| crystal | case | theory | remark | base-10 logarithm of the rate constant (s⁻¹) at 100 °C, with the adsorbed state as the initial state | base-10 logarithm of the rate constant (s⁻¹) at 200 °C, with the adsorbed state as the initial state | base-10 logarithm of the rate constant (s⁻¹) at 300 °C, with the adsorbed state as the initial state | base-10 logarithm of the rate constant (s⁻¹) at 400 °C, with the adsorbed state as the initial state |
|---|---|---|---|---|---|---|---|
| hydroxylated monoclinic HfO2(-111) with 2.3 terminal and 2.3 bridging OH/nm² | reaction O-H* + Ga(NMe2)3 → O-Ga(NMe2)2* + HNMe2 (first ligand exchange), 1.31 nm² supercell | transition-state theory on HSE06-D3(BJ)//r²SCAN+rVV10 | r2SCAN+rVV10 missed its lab check on barriers; the reference surface relaxed to a lower form; the surface rearranged as it relaxed | 8.0 | 9.2 | 10.0 | 10.5 |